* ZrMnCoP2 (I-4m2): DFT-r2SCAN volume 12.8 Å³/atom
* Re2TeSe2S (No. 2): r²SCAN+rVV10 volume 21.6 Å³/atom
* LaYIn2 (No. 225): DFT-r2SCAN volume 28.7 Å³/atom
* Lu2CBr2 (P-3m1): r²SCAN+rVV10 volume 22.0 Å³/atom
* Cu2VTe3 (No. 11): r²SCAN+rVV10 volume 23.7 Å³/atom
* FePd4 (No. 87): DFT-r2SCAN volume 14.5 Å³/atom
* C16H20N2O (No. 5): r²SCAN+rVV10 volume 8.9 Å³/atom
* Na2Al2ZrS6 (No. 12): DFT-r2SCAN volume 20.4 Å³/atom
* KGaPaCl6 (P-31c): r²SCAN+rVV10 volume 32.4 Å³/atom
* Rb3Tb3ZrS8 (R-3m): r²SCAN+rVV10 volume 28.1 Å³/atom
* CuNi3Sn2S8 (No. 44): DFT-r2SCAN volume 18.2 Å³/atom
* KAcCdSe3 (No. 11): r²SCAN+rVV10 volume 33.6 Å³/atom
* Y2Zn2Ga3 (No. 63): DFT-r2SCAN volume 19.4 Å³/atom
* MnSnGeO5 (C2/c): r²SCAN+U volume 12.3 Å³/atom
* KLiUTe3 (No. 63): r²SCAN+rVV10 volume 32.7 Å³/atom
* Ti5In (No. 65): DFT-r2SCAN volume 18.0 Å³/atom
* MgPtAl (No. 62): DFT-r2SCAN volume 16.8 Å³/atom
* Rb2K5Au5O2 (No. 71): DFT-r2SCAN volume 28.8 Å³/atom
* VMo4Si3 (No. 140): DFT-r2SCAN volume 13.9 Å³/atom
* BaCu4Ga2 (No. 140): DFT-r2SCAN volume 17.1 Å³/atom
* K2NpCl6 (No. 12): r²SCAN+U volume 31.4 Å³/atom
* Ac5Nb2O12 (No. 12): DFT-r2SCAN volume 17.0 Å³/atom
* AgZn7 (No. 225): DFT-r2SCAN volume 14.6 Å³/atom
* Sc3Pd2 (No. 123): DFT-r2SCAN volume 19.4 Å³/atom
* Sc12Co5Ga (Immm): DFT-r2SCAN volume 19.1 Å³/atom
* Pd2PtIn (Pmmn): DFT-r2SCAN volume 16.1 Å³/atom
* Sc4GaSiO (Cmcm): DFT-r2SCAN volume 18.1 Å³/atom
* Tb6Co2Ga (Immm): DFT-r2SCAN volume 24.3 Å³/atom
* Sr5Zn4Ga (No. 123): DFT-r2SCAN volume 29.3 Å³/atom
* Ba8Rh3Pd (No. 166): r²SCAN+rVV10 volume 41.5 Å³/atom
* Ag2AuF (No. 160): DFT-r2SCAN volume 15.4 Å³/atom
* Na3LuI6 (No. 5): r²SCAN+rVV10 volume 36.9 Å³/atom